Simulation summary

the reaction cyclo[CH(CH2CH3)CH2CH2CH2CH2CH2]* → cyclo[C(CH2CH3)CH2CH2CH2CH2CH2]* + H* on Mo(321); rev-vdW-DF2; TS C···H distance (bond cleavage): 1.48 angstrom; magnitude of the TS imaginary frequency with the slab atoms held fixed: 866 1/cm; Q_ads^TS (Bader, net): -0.34 e; change in forward activation energy on including zero-point energy: -0.18 eV
the reaction Rh(EtCp)(chd)* → Rh(cyclo[CH2CHCHCHCHCH])(EtCp)* + H* on Rh(211), chd: 1,3-cyclohexadiene; rev-vdW-DF2 (remark: further bonds break past the saddle); TS C···H distance (bond cleavage): 1.51 angstrom; magnitude of the TS imaginary frequency with the slab atoms held fixed: 891 1/cm; Q_ads^TS (Bader, net): -0.24 e; change in forward activation energy on including zero-point energy: -0.16 eV
the reaction Ru(cymene)(chd)* + O* → Ru(cyclo[C(C(CH3)2)CHCHC(CH3)CHCH])(chd)* + OH* on Ru(10-11), chd: 1,3-cyclohexadiene, cymene: p-cymene; rev-vdW-DF2; TS C···H distance (bond cleavage): 1.43 angstrom; d(H–O) at the transition state for the incipient bond: 1.29 angstrom; magnitude of the TS imaginary frequency with the slab atoms held fixed: 1487 1/cm; Q_ads^TS (Bader, net): -0.86 e; change in forward activation energy on including zero-point energy: -0.10 eV
decomposition of surface-bound CH₂CHC to CHCHC* and H* on Ru/Si-terminated CsCl-type RuSi (110); rev-vdW-DF2; TS C···H distance (bond cleavage): 1.65 angstrom; magnitude of the TS imaginary frequency with the slab atoms held fixed: 677 1/cm; Q_ads^TS (Bader, net): -1.64 e; change in forward activation energy on including zero-point energy: -0.16 eV